At the HSE06 level, Zn on In's site near the interface of amorphous Al2O3 on bixbyite In2O3(001) (3.9 Å into the bixbyite In2O3 from interface 1) (remark: one site in one model; a metastable level; this method missed its lab check) shows a charge-transition level (+1/0) above the valence band edge of bixbyite In2O3 of 0.98 eV and a charge-transition level (0/-1) above the valence band edge of bixbyite In2O3 of 0.86 eV.